We ran r²SCAN on Sr3O2 (P21/c) and found that its computed VBM–CBM gap is 0.0 eV.
When Ag₂SrS₂ (I4₁/amd, no. 141) is calculated with HSE, the computed VBM–CBM gap is 3.0 eV.